Calculated properties

Pt4Pd3Al (space group C2/m), point defect Ga_Al, on 1 of 4 sublattice sites; MS0 (remark: doubtful: it includes the strain energy of another functional's geometry); substitution energy 1.2 eV
MgLaSn (space group P4/nmm); r2SCAN-L (remark: doubtful: it includes the strain energy of another functional's geometry); formation energy -0.6 eV per atom
(001)-oriented rock-salt cerium monoxide surface, 12.3 Å slab; HSE03; density of states within about 0.2 eV of the Fermi level 0.705 states/eV per atom
Na3TeH (space group P63/mmc), I substituting for Te, 1 in 6; r2SCAN; lattice constant a 6.705 Å; lattice constant c 5.615 Å; mean distance from the doped site to its 12 nearest neighbours 3.484 Å; change in volume per atom 3.666 %
In3GaTeSe3 (space group Pmn21); evGW@r2SCAN; computed widest gap near the Fermi level 1.364 eV; computed gap between filled and empty levels 1.364 eV
In2GaPBi2 (space group F222); PBEsol; volume 31 Å³ per atom
(100)-oriented NiAg2Cu4 surface (space group I4mm), 4.1 Å slab; LDA (remark: doubtful: it includes the strain energy of another functional's geometry); surface energy 2.2 J/m²
Pt3Se4 (space group R-3m), point defect P_Se (site 2 of 2), on 1 of 16 sublattice sites; HISS; density of states within about 0.4 eV of the Fermi level 0.227 states/eV per atom